Calculated properties

We ran r2SCAN+rVV10 on amorphous Sb40S60 (remark: a learned potential made the glass) and found that its density ρ is 4.025 g/cm3, its elastic modulus (E) is 17.5 GPa, its mean coordination is 2.46, its average distance between bonded atoms is 2.494 Å and its formation energy E_f is -0.224 eV atom⁻¹. When amorphous Hf75Ta15Al10 oxide is calculated with r2SCAN+rVV10 (remark: a learned potential made the glass), the density ρ is 8.876 g/cm3, the elastic modulus (E) is 150 GPa, the average number of nearest neighbors per cation is 6.29, the average distance between bonded atoms is 2.075 Å and the formation energy E_f is -3.58 eV atom⁻¹.